hybrid DFT (HSE06) predicts that monoclinic TaPt$_{7}$ [C2/m] has a density of states within about 0.4 eV of the Fermi energy of 0.532 states/eV per atom. hybrid DFT (HSE06) predicts that Rh substituting for Hf in HfO2 [P42/nmc] (1 in 8) has an energy of substitution of 9.90 eV. hybrid DFT (HSE06) predicts that trigonal LaScNi$_{2}$Ga$_{2}$ [P$\bar{3}$m1] has a density of states within about 0.4 eV of the Fermi energy of 0.635 states/eV per atom. DFT (LDA) predicts that HfZr3SiC2 [Cmcm] (remark: doubtful: it includes the strain energy of another functional's geometry) has a formation energy of -0.87 eV per atom.